At the r2SCAN+rVV10 level, TlAu3Se2 (P-3m1) shows an atomic volume of 26 Å^3/atom.
According to r²SCAN, PdTe4Y4 (P-43m, #215) has an atomic volume of 28 Å^3/atom.
At the PBE level, Pt2Si2Sr (I4/mmm, #139) shows an atomic volume of 19 Å^3/atom.
At the r²SCAN level, B6Hf2Th (P6/mmm, #191) shows an atomic volume of 11 Å^3/atom.
According to r2SCAN+rVV10, H6IrK2Tl (Fm-3m, #225) has an atomic volume of 14 Å^3/atom.
At the r²SCAN level, LiNa2S4V (I-42m, #121) shows an atomic volume of 20 Å^3/atom.
At the r²SCAN level, KN6Na (P4/nbm, #125) shows an atomic volume of 14 Å^3/atom.
At the PBEsol level, Cs2O4SiSr (P21/m, #11) shows an atomic volume of 19 Å^3/atom.